First-principles data

monoclinic AlSBr in #11 by r2SCAN+D3(BJ) -> V/N 26 A^3/atom